InBr⁺ + I + 2e⁻ channel in electron ionization of gaseous InBrI
functional: CCSD(T)//ωB97X-D3(BJ)
remark: not checked against measurements
0 K thermochemical limit for the reaction: 10.05 eV